transition state of nitrogen in-diffusion at the Ni–Si-terminated NiSi(010) surface, axes b < a < c, the most weakly bound atom of an adsorbed layer of 5.2 N atoms/nm² (3 per cell), with the others left on the surface, between its most stable site on the surface and that up to 2.15 Å deep by rev-vdW-DF2 → N height above the topmost atoms of the clean surface -0.16 angstrom, N–Si nearest-neighbour distance 1.78 angstrom, N–Ni nearest-neighbour distance 1.94 angstrom, distance from N to its nearest N neighbor in the adlayer 2.72 angstrom, atoms-in-molecules (AIM) charge of nitrogen -1.80 e
clean (10-10) surface of GaN, intact adsorbed AlMe2(OiPr), coverage 1.01 per nm² by r2SCAN on r2SCAN+rVV10 geometries (remark: at best metastable, as a reacted form is lower) → vacuum-level shift upon adsorption (vs. the adsorbate-free surface) -0.06 eV
breakup of adsorbed acac into adsorbed CH3CCHC(CH3)O and adsorbed O on the Al-terminated NiAl(100) facet, acac: acetylacetonate by optB88-vdW//rev-vdW-DF2 (remark: the same calculation in rev-vdW-DF2 missed its lab check) → activation barrier relative to the adsorbed reactant 0.19 eV
a-SiOₓ (x = 1.75, Si40O70 model), reaction Si-Si + NH3 → Si-NH2 + H-Si of one molecule with one Si-Si bond, lowest found in a search over such bonds by r2SCAN on r2SCAN+rVV10 geometries (remark: barely checked against measurements; the glass is a bond-switching model; probably about 0.2 eV too low, to judge by coupled cluster on molecules) → relative TS energy ΔETS (w.r.t. the gas-phase reactant and guest-free glass) 1.58 eV
organosilica glass (SiCOH) with equimolar CH3 and Si (model composition Si22C22O33H66), reaction Si-O + CH3OH → Si-OCH3 + H-O of one molecule with one Si-O bond, lowest found in a search over such bonds by PBE0-D3(BJ) on r2SCAN+rVV10 geometries (remark: the same calculation in r2SCAN+rVV10 missed its lab check on reaction energies; the glass is a bond-switching model) → product-state energy with the free molecule plus empty glass as the zero of energy (negative = more stable) -0.37 eV
MoSi2 in I4/mmm, H trapped at a vacancy of Si, H next to 1 Mo and 4 Si by DFT-r2SCAN (remark: not checked against measurements) → interstitial H–vacancy binding energy without zero-point correction (positive = attractive) 1.63 eV, E_bind(H_i–vacancy) incl. ZPE (attraction positive) 1.70 eV
β-phase ZrF4(100) with a single added ZrF4 unit, ligand transfer F* + AlCl3 → Cl* + AlFCl2, which hands Cl to the added Zr atom (originally bonded to 6 F), 1.54 nm² cell by transition-state theory on rev-vdW-DF2//r2SCAN+rVV10 (remark: r2SCAN+rVV10 missed its lab check on barriers; a lower path may exist; the products lie above the transition state) → common logarithm of the reaction frequency per free site in s⁻¹ at 350 °C, gas supplied at 1 Torr 4.1, common logarithm of the elementary-step rate constant in s⁻¹ at 150 °C, referenced to the adsorbed state 2.1, common logarithm of the elementary-step rate constant in s⁻¹ at 250 °C, referenced to the adsorbed state 3.9, common logarithm of the elementary-step rate constant in s⁻¹ at 350 °C, referenced to the adsorbed state 5.1
WC in P-6m2, freestanding NW (wire axis ∥ [0001], D = 1.59 nm), 54 atoms per repeat, as W27C27, 300 K, current along the wire by PBEsol on rescaled r2SCAN geometries (remark: not checked against measurements; functionals differ widely on its moments) → ballistic Landauer conductance 21.4 G₀, area-specific ballistic conductance G_bal/A 0.840 ×10¹⁵ S/m², bulk-normalized ballistic conductance per area 3.43, fraction of bulk conductivity at the same constant scattering time 2.10
clean (110) surface of InP, etch step *In + *PH2 + HBr(g) → *In-Br + PH3(g) (HBr turning PH2 into PH3; once the site has reacted with 2 HBr), 1.47 nm² cell by r2SCAN+rVV10 (remark: not checked against measurements; a lower path may exist; the reference surface relaxed to a lower form) → activation energy from the adsorbed state 0.16 eV, saddle-point energy relative to the separated reactants -0.20 eV, reverse barrier from the adsorbed products 1.64 eV
rutile SnO2, N substituting for O (N_O), net spin 2 μB at charge +3 and 1 μB at charge +2 by DFT-HSE06 (remark: it has rearranged away from the named sites; one charge is never the lowest (negative U)) → (+3/+2) thermodynamic transition level above the valence band edge 0.75 eV, (+3/+2) thermodynamic transition level below the conduction band edge 2.11 eV
WF6 adsorbed on GaAs(110), with one OH on each top Ga and one H on each top As, coverage 0.74 per nm², reacted: WOF6 (with O from the surface, on Ga) by r2SCAN+rVV10 (remark: not checked against measurements; the surface is metastable, as it has a lower form; other products may be lower) → reactive adsorption energy from the gas (negative if exothermic) -1.54 eV
amorphous Ga-Zn-O with Ga:Zn = 1:5, Zn atom (with a share of the trapped electrons; neighbours O at 1.97, 1.98 and 2.16 Å; nearest metal Zn at 2.48 Å; 1.66 Å from the defect) at an O vacancy holding one H (charge -1; as H on metal; the missing O was bonded to 4 Zn; nearest metals Zn at 1.6 Å, Zn at 1.7 Å, Zn at 1.7 Å, Zn at 2.2 Å and Zn at 3.5 Å) by HSE06 ΔSCF on r2SCAN geometries (remark: not checked against measurements; a learned potential made the glass; metals trap two of the electrons, and in HSE06 such forms are almost never as stable as charge +1; without the cell's charged background, about 0.2 eV higher per unit of positive charge) → Zn 2p core-level binding energy shift relative to the Zn average in the defect-free film -0.15 eV
the gas-phase oxidative addition CuI + CH3CH2I → Cu(C2H5)I2 by CCSD(T)//ωB97X-D3(BJ) (remark: the same calculation in ωB97M-V missed its lab check on transition metals' reaction enthalpies; a species has a lower, rearranged form; the path may end in a higher isomer of the product; a species is a high-lying triplet, not what would really form) → ΔrH(298 K) 52.6 kJ/mol
unmodified tungsten (110), ordered monolayer of the thiol C11H25NS (R-SH → RS* + ½ H2, R = 11-aminoundecyl), 4.72 molecules per nm², 1 per cell by r2SCAN+rVV10 on rev-vdW-DF2 geometries (remark: not checked against measurements) → SAM formation energy per molecule vs the unfunctionalized surface and gas-phase precursor (negative if exothermic) -3.49 eV, bare-substrate work function 5.02 eV
monoclinic ZrO2 in P21/c, Sc on Zr's site next to Y on Zr's site, charge -1, spin 1/2, about C1 symmetry, nucleus: Zr with 7 O at 2.06 to 2.19 Å, 2.18 Å from the atom with the most spin by DFT-HSE06 (remark: this charge is never the stable one; the isotropic part is numerically unsure by about 3 MHz; the isotropic part lacks core polarization) → ⁹¹Zr principal hyperfine coupling constant of smallest magnitude 9.74 MHz, intermediate-magnitude principal value of the ⁹¹Zr hyperfine tensor 10.6 MHz, largest-magnitude principal value of the ⁹¹Zr hyperfine tensor 12.1 MHz
a free-standing (111) film of 6 cation layers cut from monoclinic (P21/c) ZrO2, bare, doped with 2 Y for Zr and 1 O vacancy per 49 Å² cell, dopants in the second cation layer by LDA on r2SCAN+rVV10 geometries (remark: not checked against measurements) → dopant solution energy (bixbyite Y2O3 consumed, monoclinic ZrO2 formed) 0.115 eV per Y, doping-induced change in the vacuum level difference (dopant-side surface minus opposite surface) -0.67 eV
CoSi2 in Fm-3m, isolated 1.24 nm thick (100) slab, 9 atomic layers, both faces Si-terminated, with 7.1 O atoms/nm² adsorbed in an ordered layer on the top face, 300 K, current along [001] by RPBE on rescaled r2SCAN geometries (remark: not checked against measurements) → ballistic Landauer conductance per width 8.80 G₀/nm, area-specific ballistic conductance G_bal/A 0.543 ×10¹⁵ S/m², bulk-normalized ballistic conductance per area 0.690, fraction of bulk conductivity at the same constant scattering time 0.462, majority-spin fraction of the ballistic conductance 52 %, ballistic conductance ratio G/G_clean (same crystallographic direction) 0.588
Al vacancy near the interface of Si3N4 on polar Al0.25Ga0.75N surfaces, 5.8 Å into the Al0.25Ga0.75N from interface 1, the metal face, (0001), of Al0.25Ga0.75N against Si3N4, at a site bonded to 4 N by DFT-HSE06 (remark: one site in one model; this method missed its lab check) → (-1/-2) charge transition level above the VBM of amorphous Si3N4 1.05 eV, depth of the (-1/-2) defect level below the conduction band edge of amorphous Si3N4 3.39 eV, energy of the -2/-3 transition level relative to the valence-band edge of Al0.25Ga0.75N 2.33 eV, distance below the Al0.25Ga0.75N CBM of the Fermi level at which charge states -2 and -3 have equal formation energy 1.39 eV, (-2/-3) charge transition level above the VBM of amorphous Si3N4 1.51 eV, depth of the (-2/-3) defect level below the conduction band edge of amorphous Si3N4 2.94 eV
transition state for conversion of In(CH3)2F and HF into In(CH3)F2 and CH4 by homogeneous vapor-phase protonolysis, singlet path by ωB97X-D3(BJ) → In-C distance (breaking bond) 2.31 angstrom, breaking-bond In-C MBO 0.63, H-F distance (breaking bond) 1.15 angstrom, breaking-bond H-F MBO 0.46, In-F distance (forming bond) 2.21 angstrom, MBO of the forming In–F bond 0.36
aqueous conversion of [MoO(C3H2O4)(H2O)3] (distorted octahedral, singlet, ligand bound by 2 carboxyl O) to [Mo(C3H2O4)(OH)2(H2O)2] (octahedral, triplet, ligand bound by 2 carboxyl O), balanced by liquid water; ligand, in any protonation state: malonate by r2SCAN-D4/SMD//B3LYP-D4 with no outer waters (remark: not checked against measurements) → Gibbs energy change under standard-state conditions at 25 °C -28.2 kJ/mol
a-SiO2 surface at a coverage of 4.1 OH/nm², band of the O-H stretch of hydrogen-bonded OH bonded to Si (the higher in wavenumber of 2 such; one mode per cell) at the reacting site before the step O-H* + SiMe3(OMe) → O-SiMe2(OMe)* + CH4, 1.5 nm² cell by DFT-PBEsol (remark: not checked against measurements; one small patch, and a learned potential made the glass; rough, from few k-points) → in-plane IR intensity per cell (x + y) 420 km/mol
amorphous In-Ga-O with In:Ga = 1:1, O atom (bonded to 2 In and 1 Ga; 3.55 Å from the defect) at interstitial H (charge +1; as a hydroxyl; nearest metals In at 2.6 Å, In at 2.6 Å, In at 3.0 Å, In at 3.4 Å and In at 3.4 Å) by HSE06 on r2SCAN geometries (remark: such values missed their lab check; a learned potential made the glass; the sign means little, as η is near 1) → ¹⁷O quadrupole coupling constant (C_Q) -2.73 MHz
uncovered Au(111) surface, reaction TiCl4 → TiCl3* + Cl* (dissociative adsorption), 1.16 nm² cell by transition-state theory on r2SCAN+rVV10 (remark: this method missed its lab check on barriers) → log10 of the number of barrier crossings per second per free site from the gas at 1 Torr, 100 °C 2.6, log10 of the number of barrier crossings per second per free site from the gas at 1 Torr, 200 °C 2.4, log10 of the number of barrier crossings per second per free site from the gas at 1 Torr, 300 °C 2.2, log10 of the number of barrier crossings per second per free site from the gas at 1 Torr, 400 °C 2.2, log k (base 10, s⁻¹) referenced to the adsorbed state, T = 100 °C 5.1, log k (base 10, s⁻¹) referenced to the adsorbed state, T = 200 °C 6.6
vacancy-compensated Li-doped wurtzite Zn0.67Mg0.33O (Li on 8.33% of cation sites, vacancies on 4.17% of O sites), stress-free, one quasi-random Zn28Mg16Li4O46 cell, lowest unconstrained path found for polarization reversal in 48 formula units by r2SCAN+rVV10 → volume per cation at the transition state 22.71 Å^3, transition-state c/a ratio 1.358, calculated band gap (at the transition state) 1.9 eV
C-type Y2O3, Cl substituting for O (Cl_O), net spin 1 μB at charge 0 and 2 μB at charge -1 by DD-r2SCAN + one-dimensional multiphonon theory with HSE06 coupling (remark: from an extrapolated curve; such values missed their lab check badly, and real capture can be far faster) → direct nonradiative multiphonon electron capture cross section at T = 300 K, initial charge state 0 2.4e-14 cm²
β-Si3N4(0001) with a NH2 coverage of 6.0 nm⁻² and a NH coverage of 6.0 nm⁻², etch step (*N)2(*NH)Si(NH2) + HF(g) + H2O(g) → (*N)2SiF(NH2)···*NH2 + H2O(g) (HF adding across the Si-N back bond (to *NH), with H2O as the proton's relay), 1.50 nm² cell by ωB97M-V//r2SCAN+rVV10 (remark: not checked against measurements; a better way to the gas may need less) → reaction energy of the product desorption step 0.67 eV
parallel GaS bilayer along the AbbA BccB → AbbA CaaC sliding path, at +2% biaxial strain, sites lettered from the bottom, anions in capitals by optB86b-vdW (remark: not checked against measurements; this method probably binds layers somewhat too strongly) → interlayer adhesion energy 18.94 meV Å⁻², sliding energy barrier 15.36 meV per unit cell, activation energy per unit area for layer sliding 1.321 meV Å⁻²
F_O defect in a-In-Ga-Zn-O with a cation ratio of In:Ga:Zn = 1:3:2, at an O site originally bonded to Ga at 1.85 Å, In at 2.06 Å, In at 2.12 Å, Zn at 2.47 Å by DD-PBE0 (remark: a learned potential made the glass; not checked against measurements; one site in one model; it settled at another place or with other bonds) → Fermi level, counted upwards from the conduction band minimum, at which the ion takes two electrons and parts into a neutral O vacancy and a distant ion (charge +1) -0.13 eV
gas-phase ion-pair formation e⁻ + SiH2(SMe) → SiH2⁻ + SMe⁺ (rearranged) + e⁻ by CCSD(T)//ωB97X-D3(BJ) (remark: not checked against measurements) → reaction threshold energy from thermochemistry at 0 K 9.49 eV
splitting of H2* into 2 H* on Al-terminated Al3Ta(110) with C precoverage of 10.0 per nm², 1.4 nm² cell by rev-vdW-DF2 (remark: this method missed its lab check on clean surfaces' barriers; the surface itself rearranges; the layer rearranges into a lower form than its reference; counts from the reactant's rearranged layer; may include a further rebuilding of the surface; the products may have a lower form, or attract; a lower path may have been missed) → transition-state energy relative to the separately adsorbed products 1.15 eV
tetragonal TiSrO3 in I4/mcm, Cr substituting for Ti (Cr_Ti), net spin 2 μB at charge 0 and 3 μB at charge -1 by DFT-HSE06 (remark: depends on the cell's size; may include a distortion of the host itself; such values missed their lab check) → 0 K emission peak width (FWHM) for capture of a CBM electron by the 0 charge state 0.61 eV
Si(100)-(2×1):Br (one Br on each dimer atom) with 1.7 Br per nm² replaced by F, 1.18 nm² cell by HSE06//r2SCAN+rVV10 (remark: r2SCAN+rVV10 missed its lab check on level shifts) → highest occupied state of the slab's upper half relative to the vacuum level -6.42 eV, lowest unoccupied state in the upper half of the slab, referenced to the vacuum level -4.71 eV